DFT results

With PBEsol on r2SCAN+rVV10 geometries, we obtain for a free-standing (001) slab of polar orthorhombic (Pca21) Hf$_{0.5}$Zr$_{0.5}$O$_{2}$ with 6 cation layers (polar axis ∥ c, alternating Hf/Zr planes, 2 HF added per face per 26 Å², +/− faces from as-cut P) (remark: not checked against measurements; the film left that phase as it relaxed, and what it became depends on the search; rough, as the bare film leaves this phase) a mean HF uptake energy per molecule, relative to the adsorbate-free film (negative if downhill) of -2.122 eV.
Calculations on a free-standing (001) slab of polar orthorhombic (Pca21) HfO$_{2}$ with 6 cation layers (c as polar axis, N and F replacing O on the (+) and (−) surfaces respectively, 1 each per 26 Å² cell) with r2SCAN on r2SCAN+rVV10 geometries (remark: not checked against measurements; rough, as the bare film leaves this phase) yield an energy change from the bare film (per pair of charges put on the faces, taking up HF and NH3 and giving off H2O, negative if favorable) of 2.744 eV.